Simulation summary

According to PBEsol on HSE06 geometries, the Pt(Si)-In(Si) associate in diamond cubic Si in Fd-3m (charge 0, spin 1/2, about Cs symmetry, nucleus: Si with 3 Si at 2.32 to 2.34 Å and 1 In at 2.54 Å, 6.22 Å from the atom with the most spin) (remark: the isotropic part lacks core polarization) has an isotropic ²⁹Si hyperfine coupling a of -16.9 MHz and an axial ²⁹Si hyperfine coupling b (A∥ = a + 2b) of -6.95 MHz.
At the r2SCAN on HSE06 geometries level, a Pt(Si) center in zinc-blende SiC (3C polytype, charge +1, spin 1/2, about C1 symmetry, nucleus: Si with 4 C at 1.88 to 1.90 Å, 3.15 Å from the atom with the most spin) (remark: the isotropic part lacks core polarization) shows an isotropic ²⁹Si hyperfine coupling a of -17.0 MHz and an axial ²⁹Si hyperfine coupling b (A∥ = a + 2b) of -1.50 MHz.